With r2SCAN+rVV10, we obtain for Pb2TlO2Cl3 in No. 12 a static ε_r of 27.8.
With r2SCAN+rVV10, we obtain for the InPt4La (100) surface in No. 216 a surface energy σ of 1.80 J m⁻².
With r2SCAN+rVV10, we obtain for iron ditelluride in No. 205 a maximum local magnetic moment of 3.00 Bohr magnetons, a magnetization of 0.00 T, a modulus of the electron spin polarization P(E_F) of 0.0 % and a ferromagnetic stabilization energy relative to the lowest competing magnetic order of -31 meV per magnetic atom.
Calculations on magnesium indium selenide in No. 82 with a fit to the RPA's screening (on r2SCAN's bands) yield a reciprocal screening length of 1.18 Å⁻¹.
Calculations on the ZrZn2ON2 (11-20) surface in No. 156 with HSE06, with the vacuum from r2SCAN+rVV10 yield an ionisation energy calculated with HSE06 of 4.20 eV and a HSE06 electron affinity of the most stable surface of 2.04 eV.
Calculations on AgAcTe2 in No. 113 with HSE yield a calculated energy band gap of 1.82 eV.
Calculations on the AuY (111) surface in No. 63 with r2SCAN+rVV10 yield a work function of 3.48 eV.
Calculations on InP, doped with 10^18.3 cm⁻³ Mg, grown at 1000 °C with anion share 0.6 with HSE (33% exact exchange) defect energies in mass action yield a log10 of the free hole concentration p in cm⁻³ of 18.11.
With r2SCAN+rVV10, we obtain for TiThSb in No. 139 a calculated energy band gap of 0.00 eV.
Calculations on NpUO6 in No. 69 with r²SCAN yield an area-weighted mean surface energy from the Wulff construction of 0.46 J m⁻², an area fraction of the dominant facet family in the Wulff shape of 33 %, a flatness of the Wulff polyhedron of 1.01, a crystal elongation from the Wulff construction of 1, a sphericity (Wulff construction) of 0.81 and a formation energy at a particle size of 5 nm of -3.028 eV atom⁻¹.
With r2SCAN+rVV10, we obtain for Cu3CsS2 in No. 164 a mass per unit volume of 4.09 g cm⁻³, an energy above the lowest-energy combination of other phases of 15 meV atom⁻¹ and a cohesive energy per atom of 3.81 eV atom⁻¹.
Calculations on the PbPt2La2 (201) surface in No. 127 with RPBE yield a RPBE adsorption energy of C of 3.47 eV, a RPBE E_ad(CH3) of 0.79 eV and an energy of adsorption of C minus that of CH3 using the Hammer–Hansen–Nørskov revised PBE (RPBE) functional of 2.68 eV.